Calculated properties

When a Ga atom (with a share of the trapped electrons; neighbours O at 1.83, 1.88 and 1.93 Å; nearest metal Ga at 2.42 Å; 2.96 Å from the defect) at interstitial H (charge -1; as a hydroxyl; nearest metals Ga at 2.4 Å, Zn at 2.6 Å, In at 2.6 Å, Ga at 3.0 Å and Ga at 3.1 Å) in reduced-density amorphous InGaZnO₄ (ρ = 4.75 g cm⁻³) is calculated with HSE06 ΔSCF on r2SCAN geometries (remark: not checked against measurements; a learned potential made the glass; metals trap two of the electrons, and in HSE06 such forms are almost never as stable as charge +1; includes a lasting rearrangement of the glass; without the cell's charged background, about 0.2 eV higher per unit of positive charge), the core-electron binding energy shift ΔCEBE of Ga 2p from the Ga mean in the defect-free film is -0.59 eV.
We ran r2SCAN ΔSCF on a Ga atom (neighbours O at 1.82, 1.82, 1.85 and 1.88 Å; nearest metal In at 2.81 Å) in amorphous In-Ga-Zn oxide (In:Ga:Zn = 3:1:2) (defect-free, quenched sample 2) (remark: not checked against measurements; a learned potential made the glass) and found that its core-electron binding energy shift ΔCEBE of Ga 2p from the Ga mean in the defect-free film is 0.11 eV.